Computed values

harmonic transition-state theory on r2SCAN+rVV10//rev-vdW-DF2 run on the reaction CH3CH2CH2* → CH3CHCH2* + H* on W(110) (remark: the same calculation in rev-vdW-DF2 missed its lab check on barriers) finished: log10 of the forward rate constant in s⁻¹ (200 °C) = 11.6, log10 of the forward rate constant in s⁻¹ (300 °C) = 11.9, log10 of the forward rate constant in s⁻¹ (400 °C) = 12.1, log10 of the backward rate constant in s⁻¹ (300 °C, per site at unit coverages) = 4.4
HSE06 run on interstitial N2 in an amorphous In–Ga–Zn oxide with atomic ratio In:Ga:Zn = 2:1:1, adjacent to a void, where the charge 0 state is an N2 molecule with no metal bound to either N, Fermi energy at the conduction band edge, relative to gaseous N2 (remark: a learned potential made the glass; not checked against measurements; without dispersion; one site in one model) finished: formation energy (charge 0) = 1.46 eV
ωB97M-V//ωB97X-D3(BJ) run on gaseous Si(OMe)3(StBu), name: (tert-butanethiolato)trimethoxysilane (remark: not checked against measurements) finished: vertical ionization energy = 8.82 eV, adiabatic ionization energy = 8.27 eV, adiabatic electron affinity (the anion is in loosely held pieces) = 0.33 eV, anion vertical detachment energy (the anion is in loosely held pieces) = 3.40 eV
r2SCAN run on β-N4Si3, defect pair of Mg incorporated on the Si sublattice and C incorporated on the N sublattice, charge -1, on the N site with 3 Si at 1.73 Å, atom: Mg with 3 N at 1.93 to 1.94 Å and 1 C at 2.10 Å, part of the defect finished: Bader charge of Mg (ground state) = 1.60 e